- La$_{2}$Ni$_{3}$PtSi$_{4}$ (P$\bar{4}$m2): r2SCAN EFG V$_{zz}$ (Pt) -9.90 ×10²¹ V/m², EFG asymmetry parameter η at the Pt site 0.00
- Ti (Cmcm): r2SCAN average atomic basin volume of titanium from Bader analysis 17.3 Å^3
- W$_{2}$O$_{3}$(PO$_{4}$)$_{2}$ (Pnma): r2SCAN Fröhlich polaron constant α of conduction electrons 4.61, electron-polaron binding energy E$_{b}$ 382 meV
- CaGa$_{2}$Sb$_{2}$O$_{7}$ (R32): r2SCAN u$_{rms}$ of O along c at 298 K 0.132 Å, u$_{rms}$ of O perpendicular to c at 298 K 0.135 Å
- GaVSe$_{3}$ (P2$_{1}$/m): r2SCAN + spin-orbit coupling orbital contribution to the V magnetic moment with spins oriented along [−0.47 0 1] -0.015 Bohr magnetons
- Fe$_{5}$NiPt$_{6}$ (Cmmm): r2SCAN + spin-orbit coupling m$_{orb}$(Ni) for M ∥ c 0.044 Bohr magnetons, μ$_{orb}$ of Ni (spins ∥ b) 0.042 Bohr magnetons
- PdCuAuGa (Pmmm): r2SCAN EFG V$_{zz}$ (Au) -14.6 ×10²¹ V/m², EFG asymmetry parameter η at the Au site 0.68, Au quadrupolar coupling magnitude 193 MHz, highest NQR transition frequency for Au 104 MHz
- Y$_{2}$MgCo$_{9}$ (R3m): r2SCAN ω$_{p}$ 3.14 eV, Fermi velocity v$_{F}$ (rms) 2.85 ×10⁵ m/s, bulk resistivity × electron mean free path 17.7 ×10⁻¹⁶ Ω m², minimum plasma frequency 3.13 eV, Drude plasma energy (maximum over directions) 3.14 eV, ρ$_{0λ}$ along the best axis 16.2 ×10⁻¹⁶ Ω m²
- HfO2 (Pca21), Ru on Hf's site: r2SCAN with HSE06 band edges (-/2-) double acceptor level above the valence band 3.90 eV, (-/2-) double acceptor level below the conduction band 2.18 eV, (2-/4-) transition level above the valence band 4.68 eV, (2-/4-) transition level below the conduction band 1.40 eV
- monoclinic Ni$_{3}$Sn$_{4}$(100)/monoclinic AsS$_{2}$(100) interface: r2SCAN+rVV10 (remark: this method failed a lab check: work of separation) work of separation W$_{sep}$ 1.35 J m-2
- tetragonal BiAl2Se4 (P4/nnc): r2SCAN + spin-orbit coupling Seebeck coefficient S$_{a}$ of the undoped material at 900 K 21 uV/K, S$_{c}$ (undoped, 900 K) 333 uV/K
- Ti$_{2}$Mn (I4/mmm): r2SCAN mean spins by Hirshfeld partitioning (Mn) 0.52 μB
- LaMg$_{3}$Ni$_{8}$ (R3m): r2SCAN + spin-orbit coupling MAE/V -0.036 MJ/m³, E$_{MAE}$ -0.0052 meV per magnetic atom
- NaCaIrH6 (F-43m), holes: HSE06 + spin-orbit coupling (remark: The holes are so heavy that they may hop rather than move in bands, which the calculation assumes) Seebeck coefficient at 600 K and a carrier concentration of 1e+18 cm⁻³ 878 uV/K, Seebeck coefficient at 600 K and a carrier concentration of 1e+19 cm⁻³ 679 uV/K, Seebeck coefficient at 600 K and a carrier concentration of 1e+20 cm⁻³ 481 uV/K, Seebeck coefficient at 600 K and a carrier concentration of 1e+21 cm⁻³ 280 uV/K
- Fe$_{2}$IrPd (Pmmm), 193Ir nuclear gamma resonance (NGR) spectrum: r2SCAN quadrupole splitting (QS) at the Ir site 1.23 mm/s, EFG V$_{zz}$ (Ir) 6.95 ×10²¹ V/m², EFG asymmetry parameter η at the Ir site 0.97
- ScCo$_{6}$Si$_{4}$ (P$\bar{6}$m2): r2SCAN + spin-orbit coupling MAE/V 0.014 MJ/m³, E$_{MAE}$ 0.0038 meV per magnetic atom
- Sm4HoN5 (I4): r2SCAN E_above_hull 12 meV atom⁻¹
- La2SiO5 (P21/c), interstitial O, in the growth that favours it most: r2SCAN with HSE06 band edges formation energy at the VBM for charge state +2 0.47 eV, formation energy at the VBM for charge state +1 0.78 eV
- IrS2 (Pnma): HSE06 + spin-orbit coupling intrinsic σ/τ along c at 600 K 0.00014 ×10¹⁸ per Ω m s, intrinsic σ/τ along c at 900 K 0.0088 ×10¹⁸ per Ω m s
- CuRhF$_{6}$ (R$\bar{3}$), temp. 600 K: r2SCAN median phonon MFP for thermal transport 12 nm, median v$_{g}$ of heat-carrying phonons 3.2 km/s, median heat-carrier lifetime 3.5 ps
- Zn$_{3}$Cr$_{3}$O$_{8}$ (R$\bar{3}$m): r2SCAN magnetic Curie temperature 106 K, mean-field ordering temperature 129 K, Weiss temperature θ$_{W}$ 129 K, magnon band width 34 meV, spin-wave stiffness constant D 88 meV Å², exchange stiffness A 2.0 pJ/m
- Hg$_{3}$ReF$_{6}$ (C2/m): r2SCAN+rVV10 density of states at the Fermi level 0.22 per eV per atom, bare electronic specific heat coefficient γ 5.2 mJ/(mol K²)
- ZrCr5P3 (P21/m), neutral Zr vacancy, Zr-rich: r2SCAN (remark: ends as Cr on Zr's site beside a vacancy of Cr) total magnetic moment change ΔM 5.8 Bohr magnetons
- Ti$_{3}$MnNi$_{2}$Ga$_{3}$ (P$\bar{6}$2m): r2SCAN + spin-orbit coupling MAE/V -0.29 MJ/m³, E$_{MAE}$ -0.038 meV per magnetic atom
- Ni$_{5}$Pt$_{6}$Sn (Immm): r2SCAN + spin-orbit coupling MAE/V 2.30 MJ/m³, E$_{MAE}$ 0.48 meV per magnetic atom, anisotropy field 14 T, hardness parameter κ 4.08, upper bound on (BH)_max 34 kJ/m³
- Na$_{2}$Bi$_{5}$AuO$_{11}$ (P4/mbm), 197Au nuclear gamma resonance (NGR) spectrum: r2SCAN quadrupole splitting (QS) at the Au site 3.30 mm/s, EFG V$_{zz}$ (Au) 31.1 ×10²¹ V/m², EFG asymmetry parameter η at the Au site 0.00
- HgGe$_{2}$I$_{4}$ (R$\bar{3}$m): r2SCAN+rVV10 EFG V$_{zz}$ (Hg) -1.81 ×10²¹ V/m², EFG asymmetry parameter η at the Hg site 0.00, Hg quadrupolar coupling magnitude 17.0 MHz, highest NQR transition frequency for Hg 8.49 MHz
- MgPtGa (P63/mmc): r2SCAN Mg quadrupolar coupling magnitude 0.211 MHz, highest NQR transition frequency for Mg 0.063 MHz, EFG V$_{zz}$ (Pt) 19.8 ×10²¹ V/m², EFG asymmetry parameter η at the Pt site 0.00
- Ba$_{6}$Ni$_{25}$S$_{27}$ (Pm$\bar{3}$m): r2SCAN elastic stiffness constant C$_{44}$ 16.6 GPa
- ZrCoBi (F$\bar{4}$3m), holes in the valence band: HSE06 + spin-orbit coupling max. power factor/τ (Seebeck magnitude ≥ 100 μV/K, T = 300 K) 9.1 ×10¹⁰ W/(m K² s)
- La$_{3}$Rh$_{2}$Pt$_{7}$ (R$\bar{3}$m): r2SCAN EFG V$_{zz}$ (Rh) -0.03 ×10²¹ V/m²
- YMg$_{2}$Ti$_{3}$S$_{8}$ (R$\bar{3}$m): r2SCAN shifted to the HSE06 gap refractive index n (λ = 589 nm) 2.14